Rb$_2$K$_2$AgAuAs$_2$ in Pm | HSE06 | mean distance from the As site to its 2 nearest neighbours 2.524 Å
K3AsP2 in C2/c | r2SCAN | mean distance from the As site to its 2 nearest neighbours 2.208 Å